Ca$_{6}$Ir$_{6}$AlGa$_{2}$ [Immm] by vdW-DF-C09 (remark: doubtful: it includes the strain energy of another functional's geometry) -> enthalpy of mixing ΔH$_{mix}$ from the Immm end members Ca$_{2}$Ir$_{2}$Ga and Ca$_{2}$Ir$_{2}$Al -0.406 meV per atom